1. LaScTiIr2 (space group I-4m2), (100) surface, 6.4 Å film: hybrid DFT (HSE06) work function 3.46 eV
2. monoclinic HfZrN₂ (hafnium zirconium nitride) (space group C2/m), (010) surface plane, film thickness 7.9 Å: WC work function 3.83 eV
3. V3Mo2Ru (space group P4/mmm), (110) surface, 6.4 Å film: DFT (PBEsol) work function 4.82 eV
4. tetragonal intermetallic HfNbMn₂ (space group P4/mmm), (110) surface plane, film thickness 4.3 Å: MVS (remark: doubtful) work function 4.36 eV
5. tetragonal SnNiRhLaAs (space group P4/nmm), (101) surface plane, film thickness 11.9 Å: hybrid DFT (HSE06) work function 3.20 eV
6. TaMoSi (space group Ima2), (010) surface, 9.0 Å film: DFT (r2SCAN) work function 3.92 eV
7. Ba2Pt3Zn6 (space group P-62m), (10-10) surface, 6.8 Å film: hybrid DFT (HSE06) work function 2.62 eV
8. AgCu4 (space group P4/nmm), (101) surface, 10.7 Å film: DFT (r2SCAN) (remark: doubtful: this method may have relaxed the cell to another structure than the given one) work function 4.33 eV